{"formula": "Y3BO6", "sg": "Cmc21, no. 36", "case": "vacancy on the oxygen sublattice (VO)", "xc": "the study of a defect (r2SCAN, against HSE06's band edges)", "oxygen vacancy formation energy (oxygen-poor limit, EF at midgap) [eV]": 0.47}
{"formula": "Hf5Mg2O12", "sg": "P1, no. 1", "case": "vacancy on the oxygen sublattice (VO)", "xc": "the study of a defect (r2SCAN, against HSE06's band edges)", "oxygen vacancy formation energy (oxygen-poor limit, EF at midgap) [eV]": -0.92}
{"formula": "AlLaSrO4", "sg": "Cmcm, no. 63", "case": "vacancy on the oxygen sublattice (VO)", "xc": "the study of a defect (r2SCAN, against HSE06's band edges)", "oxygen vacancy formation energy (oxygen-poor limit, EF at midgap) [eV]": -1.40}
{"formula": "ScYCaO4", "sg": "Pnma, no. 62", "case": "vacancy on the oxygen sublattice (VO)", "xc": "the study of a defect (r2SCAN, against HSE06's band edges)", "oxygen vacancy formation energy (oxygen-poor limit, EF at midgap) [eV]": -2.04}
{"formula": "sodalite-type Al6Ca4O13", "case": "vacancy on the oxygen sublattice (VO)", "xc": "the study of a defect (r2SCAN, against HSE06's band edges)", "oxygen vacancy formation energy (oxygen-poor limit, EF at midgap) [eV]": -0.43}
{"formula": "Ga4Sn3O12", "sg": "C2/m", "case": "O vacancy", "xc": "the study of a defect (r2SCAN, against HSE06's band edges)", "oxygen vacancy formation energy (oxygen-poor limit, EF at midgap) [eV]": -0.45}
{"formula": "Cu3Cs3Sb2O8", "sg": "R-3m, no. 166", "case": "vacancy on the oxygen sublattice (VO)", "xc": "the study of a defect (r2SCAN, against HSE06's band edges)", "oxygen vacancy formation energy (oxygen-poor limit, EF at midgap) [eV]": -0.47}
{"formula": "ZrLi2O3", "sg": "Cmcm, no. 63", "case": "vacancy on the oxygen sublattice (VO)", "xc": "the study of a defect (r2SCAN, against HSE06's band edges, with one trapped carrier's self-interaction removed)", "oxygen vacancy formation energy (oxygen-poor limit, EF at midgap) [eV]": -2.26}